| compound | symmetry | case | method | remark | binding energy E_b (positive values indicate an attractive interaction) [eV] |
|---|---|---|---|---|---|
| Ru | P63/mmc, no. 194 | pair of substitutional Ti and S atoms on the Ru sublattice, cell with 96 lattice sites, actual separation 2.60 Å, nominal site separation 2.71 Å, 2 mutual host neighbours | PBEsol on rescaled r2SCAN geometries | the same calculation in r2SCAN missed its lab check on indium's pairs in Cu and Ag | 0.185 |
| Mo | Im-3m | Mn-C pair (Mn on Mo's site and interstitial C), 108-site supercell, 2.13 Å apart, sharing 4 host neighbours, C beside 5 Mo | RPBE on rescaled r2SCAN geometries | not checked against measurements; the functionals find different magnetic states; the interaction reaches far, so further shells and periodic images may matter | 0.057 |